First-principles data

CuScSnTe$_3$ (Pnma)
functional: r²SCAN+rVV10
heat of formation: -0.67 eV/atom

CaNi2Ga9 (P6/mmm)
functional: DFT-r2SCAN
cell volume per atom: 17.1 A^3/atom